Computed values

Task: estimate the r2SCAN+rVV10//rev-vdW-DF2 result for the reaction Ir(CH2CHCHCH2)(Cp)* → Ir(CH2CHCCH2)(Cp)* + H* on Ir(211) precovered with 1.6 (Cp) per nm² (simulation cell of 1.82 nm² in the surface plane) (remark: the same calculation in rev-vdW-DF2 missed its lab check on clean surfaces' barriers; the clean surface was searched harder than the layer; it binds differently on the clean surface).
Answer: energy of the transition state less that on the clean surface, both relative to the gas 1.38 eV